Calculated properties

Formula, Space group, Theory, net magnetization [μB per atom]
CaSeO3 (calcium selenite), Pnma, r2SCAN+rVV10, 0.00